## PtPd$_{15}$Ge$_{5}$Te$_{6}$ [Cm], (001) slab, slab: large
the study of adsorption in BEEF-vdW (on RPBE's structures) results
σ$_{BEEF}$-vdW(ΔE$_{ads}$(H)): 0.10 eV
σ$_{BEEF}$-vdW(ΔE$_{ads}$(S)): 0.12 eV
BEEF-vdW error estimate for the adsorption energy of hydrogen relative to that of sulfur: 0.12 eV

## platinum tin silicide (Pt$_{4}$SnSi$_{3}$) [P2$_{1}$], (100) slab, slab: large
the study of adsorption in BEEF-vdW (on RPBE's structures) results
σ$_{BEEF}$-vdW(ΔE$_{ads}$(H)): 0.05 eV
σ(E$_{ads}$) of CO from the BEEF-vdW ensemble: 0.11 eV
BEEF-vdW ensemble uncertainty in the adsorption energy difference between H and CO: 0.08 eV

## orthorhombic platinum silicide, (011) slab, slab: large
the study of adsorption in BEEF-vdW (on RPBE's structures) results
σ$_{BEEF}$-vdW(ΔE$_{ads}$(H)): 0.05 eV
σ(E$_{ads}$) of CO from the BEEF-vdW ensemble: 0.15 eV
BEEF-vdW ensemble uncertainty in the adsorption energy difference between H and CO: 0.10 eV

## Al$_{2}$Ga$_{6}$ZnTi$_{2}$Hf [P4/mmm], (113) slab, slab: large
the study of adsorption in BEEF-vdW (on RPBE's structures) results
σ$_{BEEF}$-vdW(ΔE$_{ads}$(H)): 0.06 eV
σ$_{BEEF}$-vdW(ΔE$_{ads}$(N)): 0.34 eV
BEEF-vdW error estimate for the adsorption energy of hydrogen relative to that of nitrogen: 0.32 eV

## Ti2W3SbAs9 [C2/m], (001) surface, slab: large
the study of adsorption in BEEF-vdW (on RPBE's structures) results
σ$_{BEEF}$-vdW(ΔE$_{ads}$(H)): 0.12 eV
σ(E$_{ads}$) of CO from the BEEF-vdW ensemble: 0.13 eV
BEEF-vdW ensemble uncertainty in the adsorption energy difference between H and CO: 0.11 eV

## manganese aluminum germanide (Mn$_{2}$Al$_{2}$Ge) [P4/nmm], (001) slab, slab: large
the study of adsorption in BEEF-vdW (on RPBE's structures) results
σ$_{BEEF}$-vdW(ΔE$_{ads}$(H)): 0.15 eV
σ$_{BEEF}$-vdW(ΔE$_{ads}$(S)): 0.15 eV
BEEF-vdW error estimate for the adsorption energy of hydrogen relative to that of sulfur: 0.15 eV

## Ta-Co-Ni compound TaCoNi$_{2}$ [I4/mmm], (112) slab
the study of adsorption in BEEF-vdW (on RPBE's structures) results
σ$_{BEEF}$-vdW(ΔE$_{ads}$(H)): 0.08 eV
σ$_{BEEF}$-vdW(ΔE$_{ads}$(N)): 0.22 eV
BEEF-vdW error estimate for the adsorption energy of hydrogen relative to that of nitrogen: 0.20 eV

## Na-Cu-Cd-Ga compound NaCu$_{5}$Cd$_{2}$Ga$_{4}$ [P4/mbm], (001) slab, slab: large
the study of adsorption in BEEF-vdW (on RPBE's structures) results
σ$_{BEEF}$-vdW(ΔE$_{ads}$(H)): 0.12 eV

## Hf-Os-Al compound HfOs$_{2}$Al$_{2}$ [I4/mmm], (001) slab, slab: large
the study of adsorption in BEEF-vdW (on RPBE's structures) results
σ$_{BEEF}$-vdW(ΔE$_{ads}$(H)): 0.14 eV

## NbGaGe [Cmcm], (010) surface, slab: large
the study of adsorption in BEEF-vdW (on RPBE's structures) results
σ$_{BEEF}$-vdW(ΔE$_{ads}$(H)): 0.06 eV
σ$_{BEEF}$-vdW(ΔE$_{ads}$(N)): 0.17 eV
BEEF-vdW error estimate for the adsorption energy of hydrogen relative to that of nitrogen: 0.14 eV

## Sr-Rh compound SrRh [I4$_{1}$/amd], (001) slab, slab: large
the study of adsorption in BEEF-vdW (on RPBE's structures) results
σ$_{BEEF}$-vdW(ΔE$_{ads}$(H)): 0.07 eV
σ(E$_{ads}$) of CH$_{3}$ from the BEEF-vdW ensemble: 0.12 eV
BEEF-vdW ensemble uncertainty in the adsorption energy difference between H and CH$_{3}$: 0.08 eV

## full-Heusler MnCo$_{2}$Ge, (110) slab, slab: large
the study of adsorption in BEEF-vdW (on RPBE's structures) results
σ$_{BEEF}$-vdW(ΔE$_{ads}$(H)): 0.08 eV
σ$_{BEEF}$-vdW(ΔE$_{ads}$(N)): 0.29 eV
BEEF-vdW error estimate for the adsorption energy of hydrogen relative to that of nitrogen: 0.24 eV

## CoGa2 [P4/mmm], (111) surface, slab: large
the study of adsorption in BEEF-vdW (on RPBE's structures) results
σ$_{BEEF}$-vdW(ΔE$_{ads}$(H)): 0.09 eV
σ$_{BEEF}$-vdW(ΔE$_{ads}$(S)): 0.22 eV
BEEF-vdW error estimate for the adsorption energy of hydrogen relative to that of sulfur: 0.23 eV

## AlNb$_{2}$SiAs$_{2}$ [P$\bar{4}$m2], (001) slab, slab: large
the study of adsorption in BEEF-vdW (on RPBE's structures) results
σ$_{BEEF}$-vdW(ΔE$_{ads}$(H)): 0.08 eV
σ(E$_{ads}$) of OH from the BEEF-vdW ensemble: 0.14 eV
BEEF-vdW ensemble uncertainty in the adsorption energy difference between H and OH: 0.08 eV

## Ni2Cu3Bi [P4/nmm], (001) surface, slab: large
the study of adsorption in BEEF-vdW (on RPBE's structures) results
σ$_{BEEF}$-vdW(ΔE$_{ads}$(H)): 0.09 eV
σ$_{BEEF}$-vdW(ΔE$_{ads}$(S)): 0.19 eV
BEEF-vdW error estimate for the adsorption energy of hydrogen relative to that of sulfur: 0.24 eV

## barium platinum arsenide (BaPtAs) [P2$_{1}$3], (210) slab, slab: large
the study of adsorption in BEEF-vdW (on RPBE's structures) results
σ$_{BEEF}$-vdW(ΔE$_{ads}$(H)): 0.11 eV
σ(E$_{ads}$) of CO from the BEEF-vdW ensemble: 0.14 eV
BEEF-vdW ensemble uncertainty in the adsorption energy difference between H and CO: 0.08 eV